Calculated properties

PtNa2Se2 (#36), (100)-oriented surface, 3.7 Å slab
functional: DFT (r2SCAN)
electron affinity: 3.01 eV

scheelite scandium vanadate, (101)-oriented surface, 4.4 Å slab
functional: DFT (r2SCAN)
electron affinity: 4.03 eV

Ir2Mg4GeSi (#187)
functional: MS0
average DOS within approximately ±0.2 eV of the Fermi level: 0.257 states/eV per atom

zinc selenide (#136), (101)-oriented surface, 10.4 Å slab
functional: rev-vdW-DF2
electron affinity: 4.09 eV
experiment: ZnSe (F-43m): electron affinity 4.09 eV (300 K)

GdTaO4 (P2/c), Ti substituting for Ta, 1 in 4
functional: PET-OMat-S (machine-learned potential)
energy of substitution: 1.55 eV

B4P2AsSb (#8), (010)-oriented surface, 6.7 Å slab
functional: DFT (r2SCAN)
computed energy gap: 0.75 eV

Mn4Fe2Pd2CoNi3 (I4mm)
functional: DFT (r2SCAN)
average DOS within approximately ±0.4 eV of the Fermi level: 0.481 states/eV per atom
spin polarization ratio near the Fermi energy: -43.37 %
highest spin magnetic moment among all atomic sites: 3.993 μB
excess enthalpy over a mechanical mixture of P4mm Mn2FePdNi2 and P4mm Mn2FePdCo2: -14.21 meV/atom

Zn2ZrSc (#225), neutral Zr_Sc, 32-site supercell, all Δμ = 0 relative to the elemental phases
functional: hybrid DFT (HSE06)
remark: doubtful: it includes the strain energy of another functional's geometry
formation energy E_f: 0.01 eV

Zr2TaSi2 (P4/mbm), (100) surface, 17.1 Å film
functional: r2SCAN+SOC
work function Φ: 3.71 eV

Hf3S2SeTe3, neutral V_S in a sheet, 36-site supercell, all Δμ = 0 relative to the elemental phases
functional: SevenNet-0 (machine-learned potential)
formation energy E_f: 3.26 eV

Sn3Au2 (#167)
functional: r2SCAN-L
computed energy gap: 0.00 eV

LuLiS2 (#141), (001)-oriented surface, 8.1 Å slab
functional: r2SCAN+D3(BJ)
electron affinity: 3.05 eV

Hg2Cd2Se3Te (#1), Ag_Hg (next to 2 Se and 2 Te), sublattice concentration 1/8
functional: DFT (r2SCAN)
energy of substitution: 0.64 eV

sodium peroxide (#64), (110)-oriented surface, 10.7 Å slab
functional: hybrid DFT (HSE06)
⟨dNN⟩: 1.889 angstrom
geometric slab thickness excluding atomic radii: 9.336 angstrom
shortest interatomic distance: 1.490 angstrom

Al5GaP6 (#146), neutral V_Ga, supercell size: 48 atoms
functional: evGW0@r2SCAN
computed largest gap near EF: 1.500 eV
computed energy separation between the highest filled and lowest empty states: 0.887 eV

SnAlMg4 (#123)
functional: DFT (r2SCAN)
volume per atom: 24.9 Å3/atom

Zn2PtCo (#225)
functional: DFT (r2SCAN)
volume per atom: 12.8 Å3/atom

CdNa2SiSe4 (#121)
functional: DFT-PBEsol
θD^el: 195.2 K

Al12Sr (#12)
functional: hybrid DFT (HSE06)
average DOS within approximately ±0.4 eV of the Fermi level: 0.365 states/eV per atom

tetragonal silicon disulfide (#122), Cu_Si, sublattice concentration 1/8
functional: BLYP
net spin magnetic moment per cell: 0.998 μB
highest spin magnetic moment among all atomic sites: 0.144 μB

TlLa2NaSe3S (#6)
functional: DFT-PBEsol
Se–neighbour distance averaged over the 6 closest atoms: 3.079 angstrom
S–neighbour distance averaged over the 6 closest atoms: 3.064 angstrom

Al2GaY (#123), Sn_Al, sublattice concentration 1/16
functional: r2SCAN+SOC
remark: doubtful: it includes the strain energy of another functional's geometry
energy of substitution: 0.16 eV

Al5Cu2Ni2Co (#99), (110)-oriented surface, 6.1 Å slab
functional: DFT (r2SCAN)
work function Φ: 4.77 eV

Ag2Na4PSb (#38), neutral Na_Ag, supercell size: 32 atoms
functional: hybrid DFT (HSE06)
computed largest gap near EF: 0.938 eV
computed energy separation between the highest filled and lowest empty states: 0.938 eV

MgTa3B8 (P6/mmm), Ag substituting for Mg, 1 in 4
functional: MVS
average DOS within approximately ±0.4 eV of the Fermi level: 0.244 states/eV per atom

Ti5In2Sb (I4/mmm), (100) surface, 4.1 Å film
functional: DFT-PBEsol
γ_surf: 1.52 J/m^2

τ-MnAl (P4/mmm), Ga substituting for Al, 1 in 16
functional: PBEsol+DMFT
long-time d-shell moment in the paramagnet (maximum over sites): 2.507 μB
largest instantaneous d-shell moment m_inst: 2.930 μB

PtLa4SeS2 (#10), neutral V_S (site 2 of 2), supercell size: 32 atoms
functional: DFT (r2SCAN)
average displacement of first-nearest-neighbor atoms away from the defect site: 0.077 angstrom
largest displacement magnitude among host-lattice atoms: 0.093 angstrom

Bi2MgBa2 (#36), (100)-oriented surface, 7.5 Å slab
functional: HSEsol
computed energy gap: 0.41 eV

Ni12AlAs3 (P4/mmm)
functional: DFT (r2SCAN)
remark: doubtful: it includes the strain energy of another functional's geometry
formation energy per atom: -0.22 eV per atom

GdCu4Ga (F-43m)
functional: DFT-PBEsol
total magnetic moment per atom: 1.17 μB per atom

SnPt6Co (#123), neutral V_Pt (next to 2 Co, 8 Pt and 2 Sn), supercell size: 32 atoms
functional: DFT (r2SCAN)
average DOS within approximately ±0.4 eV of the Fermi level: 0.657 states/eV per atom
spin polarization ratio near the Fermi energy: -1.16 %
highest spin magnetic moment among all atomic sites: 2.426 μB